{"compound": "bare anatase TiO2(001)", "system": "etch step *TiF2 + HF(g) → *TiF2-F + H (on 1 F) (HF splitting its H-F bond; once the site has reacted with 2 HF), 1.28 nm² cell", "method": "r2SCAN+rVV10", "remark": "the saddle may be that of another motion; the surface is metastable, as it has a lower form", "ZPE correction to the activation energy from the adsorbed state [eV]": -0.02, "difference in zero-point vibrational energy between the transition state and the separated reactants [eV]": 0.05}